triclinic MnSnF4(001) surface [#2], outermost layer Sn, subsurface 2 F by r²SCAN+U => site-projected magnetic moment of the outermost Mn atoms 4.22 Bohr magnetons
double perovskite Sr2CaIrO6(10-1) surface, outermost layer O, subsurface O by r²SCAN => site-projected magnetic moment of the outermost Ir atoms 1.03 Bohr magnetons